DFT results

1. KCu3Se2 [R3m, #160]: DFT (r2SCAN) net magnetic moment μ 0.00 μB/atom